We ran r2SCAN+rVV10 on a surface O atom (bonded to 2 Si, and to Hf of the adsorbate; 2.0 Å below the adsorbate-free surface's top heavy atom; one of 2 alike) beside intact adsorbed HfF4 on am-SiO2 with a surface F concentration of 4.1 at./nm² (adsorbed at an areal density of 0.69/nm²) (remark: one small patch, and a learned potential made the glass; the surface is metastable, as it has a lower form) and found that its bond length O-Si is 1.66 Å and its bond length O-Hf (to the adsorbate) is 2.59 Å.